DFT results

Compound; Space group; Case; Functional; Remark; Result
VMo4Si3; -; (101) film, about 11 Å thick (on the ordered crystal's own axes), with W for the outermost Mo; HSE; -; calculated electronic band gap 0.00 eV
CdZn2Se3; Cc; (010) surface, 18.4 Å film; HSE; -; calculated electronic band gap 2.26 eV
Pt2S2SeTe; P3m1; H_i (q = 0) defect, 36-atom cell, from the pure elements; vdW-DF3-opt1; doubtful: it includes the strain energy of another functional's geometry; energy of formation 0.38 eV
orthorhombic perovskite YScO3; -; Nb_Y defect, 25% Nb; GGA-PBEsol; -; total spin magnetic moment of the cell 2 μB
Ta2AlC MAX phase; -; (10-10) surface, 10.6 Å film; r2SCAN+SOC; -; mean density of states in a window of roughly ±0.2 eV centred on E_F 0.412 states/eV per atom
SrCa3Zn8; Cm; V_Zn (q = 0) defect (site 2 of 4), 36-atom cell; r²SCAN; -; "mean outward NN displacement Δr around the defect 0.041 Å; largest atomic shift in the host crystal 0.074 Å"
La4InGa3O12; P-1; -; SevenNet-l3i5 (machine-learned potential); -; volume per atom 12.8 Å3/atom
LaAu3Al3; Pmmn; (010) surface, 10.6 Å film; HSE; -; mean density of states in a window of roughly ±0.2 eV centred on E_F 0.379 states/eV per atom